Q: What does r²SCAN+U give for NiGeO3 [Pmma]?
A: The principal component of the electric field gradient at the nickel site is 14.8 ×10²¹ V/m², the η<sub>Q</sub>(Ni) is 0.08, the Ni quadrupolar coupling constant C<sub>Q</sub> (absolute value) is 57.9 MHz, the highest Ni NQR frequency is 29.0 MHz, the principal component of the electric field gradient at the germanium site is -6.52 ×10²¹ V/m² and the η<sub>Q</sub>(Ge) is 0.77.

Q: What does r²SCAN+rVV10 give for Co(C2H8N2)(C2O4) [P-1]?
A: The principal component of the electric field gradient at the nitrogen site is -6.79 ×10²¹ V/m², the η<sub>Q</sub>(N) is 0.32, the N quadrupolar coupling constant C<sub>Q</sub> (absolute value) is 3.35 MHz, the highest N NQR frequency is 2.78 MHz, the principal component of the electric field gradient at the cobalt site is -9.89 ×10²¹ V/m² and the η<sub>Q</sub>(Co) is 0.93.

Task: estimate the r²SCAN+rVV10 result for SrZrTe<sub>4</sub> (strontium zirconium telluride) [Cmcm, No. 63].
Answer: principal component of the electric field gradient at the strontium site 3.74 ×10²¹ V/m², η<sub>Q</sub>(Sr) 0.19, Sr quadrupolar coupling constant C<sub>Q</sub> (absolute value) 27.6 MHz, highest Sr NQR frequency 4.58 MHz, principal component of the electric field gradient at the zirconium site -4.05 ×10²¹ V/m² and η<sub>Q</sub>(Zr) 0.12

Q: What does DFT-r2SCAN give for Sb<sub>2</sub>SiV<sub>4</sub> [I4/mcm, No. 140]?
A: The principal component of the electric field gradient at the antimony site is -8.49 ×10²¹ V/m², the η<sub>Q</sub>(Sb) is 0.33, the Sb quadrupolar coupling constant C<sub>Q</sub> (absolute value) is 111 MHz and the highest Sb NQR frequency is 32.8 MHz.

Task: estimate the r²SCAN+rVV10 result for RbZnIn<sub>2</sub>Br<sub>5</sub> (rubidium zinc indium bromide) [I4/mcm, No. 140].
Answer: principal component of the electric field gradient at the rubidium site 0.45 ×10²¹ V/m², η<sub>Q</sub>(Rb) 0.00, Rb quadrupolar coupling constant C<sub>Q</sub> (absolute value) 1.46 MHz, highest Rb NQR frequency 0.730 MHz, principal component of the electric field gradient at the zinc site -1.30 ×10²¹ V/m² and η<sub>Q</sub>(Zn) 0.00

Q: What does r²SCAN+rVV10 give for Na4Bi3MnSe8 [R-3m]?
A: The principal component of the electric field gradient at the bismuth site is 3.24 ×10²¹ V/m², the η<sub>Q</sub>(Bi) is 0.82, the Bi quadrupolar coupling constant C<sub>Q</sub> (absolute value) is 33.1 MHz, the highest Bi NQR frequency is 5.20 MHz and the principal component of the electric field gradient at the manganese site is -0.01 ×10²¹ V/m².

Task: estimate the DFT-r2SCAN result for O<sub>12</sub>P<sub>4</sub>PbRb<sub>2</sub> [I-4, No. 82].
Answer: principal component of the electric field gradient at the phosphorus site -8.04 ×10²¹ V/m² and η<sub>Q</sub>(P) 0.61

Task: estimate the r²SCAN+U+rVV10 result for Tl<sub>2</sub>FeCl<sub>4</sub> (thallium iron chloride) [P2<sub>1</sub>, No. 4].
Answer: principal component of the electric field gradient at the iron site 18.9 ×10²¹ V/m² and η<sub>Q</sub>(Fe) 0.14